Calculated properties

Ca2SbBr in R-3m / PET-OMAD-S (machine-learned potential) / second-order elastic constant C$_{44}$ 18.04 GPa / Poisson's ratio (Hill) 0.246 / polycrystalline longitudinal sound velocity 3.593 km s⁻¹ / polycrystalline shear wave velocity 2.084 km s⁻¹ / elastic-constant Debye temperature T$_{D}$ 220.2 K
La$_{3}$YO in Pm-3m, No. 221, at 0.5 GPa / r2SCAN meta-GGA / lowest Γ-point phonon frequency excluding acoustic modes (imaginary reported as negative) 87.43 cm⁻¹
LuPd$_{2}$Ag in C2/m, No. 12 / HSE06 hybrid DFT / mean atomic volume 17 Å^3/atom
Ti$_{2}$CuC in P6$_{3}$/mmc, No. 194 / r2SCAN+SOC / E$_{f}$ -0.5 eV per atom
Au4CuSi in P4/mmm / r2SCAN meta-GGA (remark: doubtful: the k-mesh, or the interpolation on it, may be too coarse) / phonon resistivity ρ$_{ph}$ perpendicular to c at T = 300 K 11.68 μΩ cm / e-ph resistivity at 300 K (I ∥ c) 15.17 μΩ cm / electron-phonon interaction constant lambda 0.604 / mean free path l$_{e}$ of conduction electrons at 300 K 7.898 nm
Sr$_{2}$MgZnN in P4/mmm, No. 123 / DFT (PBEsol) / bulk elastic modulus 46 GPa
W$_{2}$Pt in I4/mcm, No. 140 / WC / density of states within about 0.2 eV of the Fermi energy 0.634 states/eV per atom
KInO$_{2}$ in Pna2$_{1}$, No. 33 / r2SCAN+rVV10 / electron band mass 0.37 m0
Ta$_{2}$ZrCN$_{2}$ in P3m1, No. 156 / OFR2 / calculated energy gap 0.0 eV
BeZnPb$_{2}$Sb$_{3}$P in P1, No. 1 / r2SCAN+SOC / density of states within about 0.2 eV of the Fermi energy 0.104 states/eV per atom
Ba$_{3}$HfSn$_{2}$O$_{9}$ in P-3m1, No. 164 / LDA+U (remark: doubtful) / m$_{h}$* (harmonic average over directions) 1.088 m0
MgSnSe$_{2}$ in P-3m1, No. 164 / HSE06 hybrid DFT / calculated energy gap 0.7 eV
ZrAuIn in F-43m, No. 216 / r2SCAN meta-GGA / lowest Γ-point phonon frequency excluding acoustic modes (imaginary reported as negative) 153.6 cm⁻¹
Zn$_{4}$S$_{2}$SeTe in P4mm, No. 99 / DFT-LDA / density of states within about 0.2 eV of the Fermi energy 0.124 states/eV per atom
CdZnSn$_{2}$As$_{4}$ in I-4, No. 82, at 3 GPa / DFT (PBEsol) / mean atomic volume 25 Å^3/atom
TaW$_{2}$MoSi$_{8}$ in Cmmm, No. 65 / PET-OMat-S (machine-learned potential) / mean atomic volume 14 Å^3/atom
rutile GeO$_{2}$, +4.5% shear strain between [001] and [110] / DFT (PBEsol) / strain-induced change in total energy 8.458 meV per atom / σ$_{shear}$ 6.392 GPa
Mo in Im-3m, +1.5% uniaxial strain along [001] / PBEsol+DMFT / maximum long-time d-shell magnetic moment in the paramagnetic phase 0.093 μB / maximum equal-time d-shell moment 1.750 μB / mass enhancement m*/m 1.106
CaBO$_{3}$ in P1, No. 1 / RPA@r2SCAN / E$_{f}$ -2.6 eV per atom
CaZrCo$_{2}$ in P4/mmm, No. 123, on the lattice of CaZrIr2 / r2SCAN meta-GGA / density of states within about 0.2 eV of the Fermi energy 0.722 states/eV per atom / spin polarisation in the vicinity of the Fermi level -19.91 % / highest spin magnetic moment among all atomic sites 1.261 μB
Ba$_{2}$CN$_{2}$Cl$_{2}$ in C2/m, No. 12 / r2SCAN meta-GGA / electron band mass 0.49 m0
dreyerite (BiVO$_{4}$) / optB88-vdW / E$_{f}$ -2.2 eV per atom
InGaAl4N4P2 in Cm / HSE06 hybrid DFT / bulk elastic modulus 137 GPa
ScInS2 in R-3m / r2SCAN meta-GGA / lowest Γ-point phonon frequency excluding acoustic modes (imaginary reported as negative) 40.95 cm⁻¹